Calculated properties

According to detailed balance with unit sticking on optB88-vdW//rev-vdW-DF2, Mo(N(CH3)2)4 adsorbed on Mo(111) (remark: the same calculation in rev-vdW-DF2 missed its lab check on binding energies) has a log10(k_des/s⁻¹) at 200 °C of -16.0, a log10(k_des/s⁻¹) at 300 °C of -9.5 and a log10(k_des/s⁻¹) at 400 °C of -4.9.